DFT results

crystal; symmetry; system; method; total energy with respect to the R-3 configuration with 25% unlike-atom pairs [meV per atom]
rhombohedral MgSnO3; R-3; R-3 site ordering, fraction of unlike pairs = 62%; MACE-MPA-0 (machine-learned potential); 114.1